compound; space group; system; method; Eb of one added O atom [eV]; relaxation volume of one O interstitial [Å³]; change in total magnetization of the cell upon insertion of one O atom [μ_B]
titanium tantalum carbide Ti₄Ta₂C₅; C2/m; Oᵢ center; DFT-r2SCAN; 4.61; -0.6; 0.00